Calculated properties

the reaction CH3CHCH2* → CH3CHCH* + H* on Al/Cu-terminated θ-CuAl2(101) by RPBE//rev-vdW-DF2 → Ea,app (from the gas-phase reactant) 1.38 eV